DFT results

Ba1 Bi3 Pd5 (space group Cmcm, No. 63) was studied in DFT-r2SCAN, where its Ba 5p orbital occupancy per atom equals 6.0, its centroid of the occupied Ba 5p PDOS (EF = 0) equals -14.29 eV, its Pd 4d orbital occupancy per atom equals 9.4, its centroid of the occupied Pd 4d PDOS (EF = 0) equals -2.88 eV, its Bi 6s orbital occupancy per atom equals 1.7 and its centroid of the occupied Bi 6s PDOS (EF = 0) equals -11.48 eV.
Within r2SCAN+rVV10, La3 N2 Sn1 (space group Pmmn, No. 59) is found to have a Sn 5p orbital occupancy per atom of 2.9, a centroid of the occupied Sn 5p PDOS (EF = 0) of -0.77 eV, a N 2p orbital occupancy per atom of 3.8 and a centroid of the occupied N 2p PDOS (EF = 0) of -1.97 eV.
Ga1 Sc2 Y1 (space group Cmcm, No. 63) was studied in DFT-r2SCAN, where its Ga 4p orbital occupancy per atom equals 2.7 and its centroid of the occupied Ga 4p PDOS (EF = 0) equals -1.78 eV.
Within DFT-r2SCAN, Ca3 In3 Pd1 Sn2 (space group P-62m, No. 189) is found to have a Sn 5s orbital occupancy per atom of 1.5, a centroid of the occupied Sn 5s PDOS (EF = 0) of -7.30 eV, a Sn 5p orbital occupancy per atom of 3.5 and a centroid of the occupied Sn 5p PDOS (EF = 0) of -2.00 eV.
Cu2 Ga5 La1 (space group Immm, No. 71) was studied in DFT-r2SCAN, where its Ga 4s orbital occupancy per atom equals 1.1, its centroid of the occupied Ga 4s PDOS (EF = 0) equals -6.61 eV, its Ga 4p orbital occupancy per atom equals 2.2 and its centroid of the occupied Ga 4p PDOS (EF = 0) equals -3.89 eV.
Within DFT-r2SCAN, Ag3Bi4O12 (space group Im-3) is found to have an O 2p orbital occupancy per atom of 4.9 and a centroid of the occupied O 2p PDOS (EF = 0) of -3.27 eV.
Within DFT-r2SCAN, Co1 Fe6 Rh1 (space group Cmmm, No. 65) is found to have a Fe 3d orbital occupancy per atom of 6.7, a centroid of the occupied Fe 3d PDOS (EF = 0) of -2.67 eV, a Co 3d orbital occupancy per atom of 7.8, a centroid of the occupied Co 3d PDOS (EF = 0) of -2.60 eV, a Rh 4d orbital occupancy per atom of 8.4 and a centroid of the occupied Rh 4d PDOS (EF = 0) of -3.27 eV.
Cl8 Cu2 Os1 Tl1 (space group P-1, No. 2) was studied in r2SCAN+U+rVV10, where its Tl 6s orbital occupancy per atom equals 2.0, its centroid of the occupied Tl 6s PDOS (EF = 0) equals -4.05 eV, its Tl 6p orbital occupancy per atom equals 0.7, its Cu 3d orbital occupancy per atom equals 9.7, its centroid of the occupied Cu 3d PDOS (EF = 0) equals -2.56 eV and its Os 5d orbital occupancy per atom equals 6.0.
Ca1 Mo6 Te8 (space group R-3, No. 148) was studied in r2SCAN+rVV10, where its Mo 4d orbital occupancy per atom equals 5.3, its centroid of the occupied Mo 4d PDOS (EF = 0) equals -2.44 eV, its Te 5s orbital occupancy per atom equals 1.8, its centroid of the occupied Te 5s PDOS (EF = 0) equals -11.57 eV, its Te 5p orbital occupancy per atom equals 4.4 and its centroid of the occupied Te 5p PDOS (EF = 0) equals -3.18 eV.
ScCuGa (space group Pnma) was studied in DFT-r2SCAN, where its Sc 3d orbital occupancy per atom equals 1.8, its centroid of the occupied Sc 3d PDOS (EF = 0) equals -1.94 eV, its Cu 3d orbital occupancy per atom equals 9.6, its centroid of the occupied Cu 3d PDOS (EF = 0) equals -3.45 eV, its Ga 4s orbital occupancy per atom equals 1.3 and its centroid of the occupied Ga 4s PDOS (EF = 0) equals -6.69 eV.
Within DFT-r2SCAN, Ag2 Au6 Mg1 (space group C2/m, No. 12) is found to have an Ag 4d orbital occupancy per atom of 9.9, a centroid of the occupied Ag 4d PDOS (EF = 0) of -4.55 eV, an Au 5d orbital occupancy per atom of 9.8 and a centroid of the occupied Au 5d PDOS (EF = 0) of -4.42 eV.
Within DFT-r2SCAN, In2 O7 Rb2 Sc2 (space group P-31m, No. 162) is found to have an In 5p orbital occupancy per atom of 0.8, an occupied In 5p band centre relative to the VBM of -2.44 eV, an O 2p orbital occupancy per atom of 5.0 and an occupied O 2p band centre relative to the VBM of -1.37 eV.
Within DFT-r2SCAN, As4 Ca2 Cu3 Zn1 (space group P-4m2, No. 115) is found to have an As 4p orbital occupancy per atom of 4.3 and a centroid of the occupied As 4p PDOS (EF = 0) of -3.85 eV.
Within r2SCAN+U, Ac3 Cr4 La1 O12 (space group Pm, No. 6) is found to have a La 5d orbital occupancy per atom of 1.1, an occupied La 5d band centre relative to the VBM of -3.45 eV, a La 4f orbital occupancy per atom of 0.2, an occupied La 4f band centre relative to the VBM of -2.52 eV, a Cr 3d orbital occupancy per atom of 4.1 and an occupied Cr 3d band centre relative to the VBM of -2.31 eV.
Ge2 V2 Y1 (space group I4/mmm, No. 139) was studied in DFT-r2SCAN, where its Y 4d orbital occupancy per atom equals 2.2, its centroid of the occupied Y 4d PDOS (EF = 0) equals -2.68 eV, its V 3d orbital occupancy per atom equals 3.9, its centroid of the occupied V 3d PDOS (EF = 0) equals -1.59 eV, its Ge 4s orbital occupancy per atom equals 1.3 and its centroid of the occupied Ge 4s PDOS (EF = 0) equals -9.30 eV.
Within DFT-r2SCAN, C1 Sn1 Ta1 Ti1 (space group P-6m2, No. 187) is found to have a Sn 5p orbital occupancy per atom of 2.8, a centroid of the occupied Sn 5p PDOS (EF = 0) of -4.03 eV, a C 2p orbital occupancy per atom of 3.3 and a centroid of the occupied C 2p PDOS (EF = 0) of -4.53 eV.